Calculated properties

With LAK on r2SCAN geometries, we obtain for an In atom (bonded to 5 O at 2.05 to 2.24 Å) in melt-quenched amorphous InGaZnO4 (quench rate 270 K/ps) (sample 1, generated by quenching, no defect introduced) (remark: such values missed their lab check, which had only other elements; a learned potential made the glass) a ¹¹⁵In NQCC (C_Q) of 351 MHz.